Within r2SCAN shifted to the HSE06 gap, Rb3Pm2DyO6 (C2/m) is found to have a long-wavelength index of refraction of 1.85, an ε∞ of 3.41, an optical constant n at 589 nm of 1.88, an optical birefringence (λ → ∞) of 0.075, a Δn at 589 nm of 0.081 and a reciprocal dispersive power of 38.
Ca₂MgAs₂ (Cmc2₁) was studied in r2SCAN+rVV10 shifted to the HSE06 gap, where its long-wavelength index of refraction equals 2.78, its ε∞ equals 7.74, its optical constant n at 589 nm equals 3.19, its optical birefringence (λ → ∞) equals 0.029, its Δn at 589 nm equals 0.025 and its energy at which direct absorption first reaches 1 per micrometre equals 2.27 eV.